Computed values

We ran r2SCAN+rVV10 on sphalerite-type GaN with In occupying 16.7% of the cation sublattice (stress-free, Ga40In8N48 SQS supercell, one configuration) (remark: not checked against measurements) and found that its total energy difference with respect to the wurtzite phase is 15.1 meV per formula unit. We ran HSE06 on r2SCAN+rVV10 geometries on halite-type GaN with ytterbium replacing 4.17% of the host cations (stress-free, Ga46Yb2N48 SQS supercell, one configuration) (remark: the same calculation in r2SCAN+rVV10 missed its lab check) and found that its total energy difference with respect to the wurtzite phase is 883.7 meV per formula unit. When zb-GaN:Zn,Ti with Zn on 12.5% and Ti on 12.5% of cation sites (stress-free, Ga36Zn6Ti6N48 SQS supercell, one configuration) is calculated with GGA-PBEsol (remark: not checked against measurements), the total energy difference with respect to the wurtzite phase is -11.5 meV per formula unit. When zb-GaN:Ca,Zr with Ca on 4.17% and Zr on 4.17% of cation sites (stress-free, Ga44Ca2Zr2N48 SQS supercell, one configuration) is calculated with LDA (remark: not checked against measurements), the total energy difference with respect to the wurtzite phase is 30.8 meV per formula unit. We ran r2SCAN+rVV10 on zb-AlN:Be,Hf with Be on 16.7% and Hf on 16.7% of cation sites (stress-free, Al32Be8Hf8N48 SQS supercell, one configuration) (remark: not checked against measurements; sensitive to the k-mesh or electronic state) and found that its total energy difference with respect to the wurtzite phase is 59.7 meV per formula unit. We ran HSE06 on r2SCAN+rVV10 geometries on the layered hexagonal polymorph of AlN (kept unbuckled) with boron on 25% of all metal sites and every other basal plane left dopant-free (Al36B12N48 periodic cell, no epitaxial constraint, relaxed lattice) (remark: not checked against measurements) and found that its total energy difference with respect to the wurtzite phase is 320.2 meV per formula unit. We ran r²SCAN on zinc blende AlN with Nd on 25% of the cation sites (stress-free, one quasi-random Al36Nd12N48 cell) (remark: not checked against measurements) and found that its total energy difference with respect to the wurtzite phase is 103.0 meV per formula unit. We ran GGA-PBEsol on zb-GaN:Ca,Ta with Ca on 4.17% and Ta on 2.08% of cation sites (stress-free, Ga45Ca2TaN48 SQS supercell, one configuration) (remark: not checked against measurements) and found that its total energy difference with respect to the wurtzite phase is 27.5 meV per formula unit.